DFT results

Within DFT (r2SCAN), an O atom (bonded to 3 Ga; 3.89 Å from the defect) at an O vacancy (charge +2; the missing O was bonded to 3 Ga; nearest metals Ga at 1.9 Å, Ga at 2.4 Å, Ga at 2.7 Å, Ga at 3.0 Å and Ga at 3.2 Å) in non-crystalline Ga<sub>2</sub>O<sub>3</sub> (remark: not checked against measurements; a learned potential made the glass; without the cell's charged background, about 0.2 eV higher per unit of positive charge; with the core hole its sign may differ) is found to have an initial-state O 1s binding-energy shift (relative to its element's mean in the defect-free film) of -0.02 eV and an initial-state O 1s binding-energy shift (relative to the same atom without the defect) of 0.11 eV.
The open step along [11-2] on the (111) surface of Co [Fm-3m] (unreconstructed, one layer high, from the vicinal (354) surface with terraces 9.8 Å wide) was studied in LDA on rescaled PBEsol geometries (remark: the same calculation in r2SCAN+rVV10 missed its lab check), where its step formation energy per period equals 1019 meV and its step formation energy per length equals 242.9 meV/Å.
the aqueous oxidation of the Si-Ge bond of SiH3-GeH3 (a cluster model of SiGe) by H2O2 with HCl (3 further explicit waters, etchant at 1 mol/L, its parts already together, one-step oxidation) was studied in PBE0-D3(BJ)/SMD//B3LYP-D4 (remark: this method missed its lab check; ωB97M-V's barriers for Ge and SiGe are far above those from measured etch rates), where its Gibbs energy barrier at 25 °C (largest rise from the reactants or any minimum reached first) equals 122.0 kJ/mol and its log10 of the Eyring rate per bond in s⁻¹ (25 °C, 1 mol/L of preassociated etchant) equals -8.6.
An O atom (neighbours Ga at 1.81 Å (which has 3 O), Ga at 1.85 Å (4 O), Zn at 1.92 Å (3 O); 2.54 Å from the defect) at an O vacancy (charge 0; the missing O was bonded to 3 Ga and 1 Zn; nearest metals Ga at 1.6 Å, Ga at 1.7 Å, Ga at 2.1 Å, Zn at 2.4 Å and Ga at 3.1 Å) in a-Ga-Zn-O (cation ratio Ga:Zn = 1:2) was studied in r2SCAN ΔSCF (remark: not checked against measurements; a learned potential made the glass), where its core-level O 1s binding-energy shift (relative to its element's mean in the defect-free film) equals 0.89 eV.
Within DD-PBE0 on r2SCAN geometries, an added cobalt atom in densified amorphous SiO<sub>2</sub> (defect charge 0, energetically preferred site of each cell, arithmetic mean over cells) (remark: not checked against measurements; the glass is a bond-switching model) is found to have a solution energy (against a free Co atom) of -0.81 eV.
An O atom (bonded to 4 Hf at 2.06 to 2.44 Å; 4.2 Å from the defect's centre; 4.1 Å into the amorphous HfO2 from the other interface) at an O vacancy (charge +2; 6.2 Å into the amorphous HfO2 from the interface) in a stack of a-HfO<sub>2</sub> on monolayer WS<sub>2</sub> was studied in PBEsol ΔSCF on HSE06+D3(BJ) geometries (remark: atoms' shifts narrowly missed their lab check; one small model of the interface; includes a wider rearrangement of the stack), where its core-level O 1s binding-energy shift (relative to the mean line inside the amorphous HfO2 without the defect) equals 0.62 eV, its initial-state part of the O 1s shift (relative to the mean line inside the amorphous HfO2 without the defect) equals 0.62 eV and its final-state (screening) part of the O 1s shift (relative to the mean line inside the amorphous HfO2 without the defect) equals 0.00 eV.
Within r2SCAN with semicore states, an O atom (bonded to 4 Zn at 1.93 to 1.99 Å) in amorphous In-Zn oxide (In:Zn = 1:5) (defect-free, quenched sample 5) (remark: such values missed their lab check; a learned potential made the glass) is found to have a quadrupole coupling C_Q of ¹⁷O of -2.26 MHz.
the wurtzite polymorph of ZnO with S substituting for 8.33 of every 100 anions (Zn<sub>48</sub>O<sub>44</sub>S<sub>4</sub> cell at its equilibrium lattice parameters) was studied in DFT (r2SCAN) (remark: not checked against measurements), where its electromechanical coupling kt² equals 6.9 %.